Simulation summary

tetragonal intermetallic HfZrZn(110) [I4mm] (slab thickness = 6.8 Å) was studied in PBE, where its electron work function equals 4.17 eV.
Within PBE+rVV10L, hcp ruthenium(10-10) [P63/mmc] (slab thickness = 4.7 Å) is found to have an electron work function of 4.95 eV. In the lab, it shows a work function of 4.6 eV (single crystal, (10-10) face, recommended from several methods).
monoclinic intermetallic PdPb2Sn2(100) [P2/c] (slab thickness = 12.0 Å) was studied in PBE, where its electron work function equals 3.86 eV.
A sheet of TaRhTe2S2 was studied in r2SCAN+rVV10, where its electron work function equals 4.77 eV.
orthorhombic PdNiGeSi(100) [Pmn21] (slab thickness = 10.3 Å) was studied in r²SCAN, where its electron work function equals 4.64 eV.
marcasite iron ditelluride(010) [Pnnm] (slab thickness = 15.2 Å) was studied in LDA (remark: doubtful), where its electron work function equals 4.97 eV.
Within PBEsol, a gallium substitutional on germanium (next to 2 Se and 1 Te) in a sheet of ordered GeSe0.75Te0.25 (site fraction 1/16) (remark: doubtful) is found to have an electron work function of 4.43 eV.
orthorhombic tungsten iron boride W2FeB2(100) [Immm] (slab thickness = 6.3 Å) was studied in PBE (remark: doubtful), where its electron work function equals 4.67 eV.
rocksalt zinc oxide(110) [Fm-3m] (slab thickness = 7.5 Å) was studied in PBEsol, where its electron work function equals 5.01 eV. As measured, ZnO (wurtzite, P63mc) has a work function of 4.5 eV (nominal, varies with doping and surface).
orthorhombic Ta3CN2(010) [Ama2] (slab thickness = 4.5 Å) was studied in PBEsol, where its electron work function equals 4.36 eV.
The (001) surface of ReSTe [F-43m] (15.0 Å film) was studied in PBE, where its electron work function equals 4.67 eV.
monoclinic PdSeS(010) [P21/c] (slab thickness = 11.4 Å) was studied in PBE, where its electron work function equals 4.70 eV.